DFT results

Q: What does DFT (r2SCAN) give for the Ti-Ni-Zn compound Ti3Ni4Zn2 (P-3m1)?
A: The wavelength at the reflectance minimum is 690 nm and the reflectivity at the dip wavelength is 49 %.

Task: estimate the DFT (r2SCAN) result for the Zr-Zn-Al compound Zr2Zn3Al (Pmm2).
Answer: wavelength at the reflectance minimum 400 nm and reflectivity at the dip wavelength 38 %

Task: estimate the r2SCAN+rVV10 result for C8H4Cl2S8 (C2/m).
Answer: wavelength at the reflectance minimum 650 nm and reflectivity at the dip wavelength 9 %

Task: estimate the DFT (r2SCAN) result for the barium cadmium germanide BaCd2Ge2 (I4/mmm).
Answer: wavelength at the reflectance minimum 600 nm and reflectivity at the dip wavelength 49 %

Q: What does DFT (r2SCAN) give for the Hf-Rh-Ir compound Hf2Rh5Ir (Pbam)?
A: The wavelength at the reflectance minimum is 510 nm and the reflectivity at the dip wavelength is 37 %.

Task: estimate the DFT (r2SCAN) result for the Ba-Ag-Zn compound Ba2AgZn (Amm2).
Answer: wavelength at the reflectance minimum 410 nm and reflectivity at the dip wavelength 37 %

Q: What does DFT (r2SCAN) give for the barium gallium hydride BaGa2H2 (P-3m1)?
A: The wavelength at the reflectance minimum is 580 nm and the reflectivity at the dip wavelength is 38 %.

Task: estimate the DFT (r2SCAN) result for ScNi3 (Pm-3m).
Answer: wavelength at the reflectance minimum 400 nm and reflectivity at the dip wavelength 54 %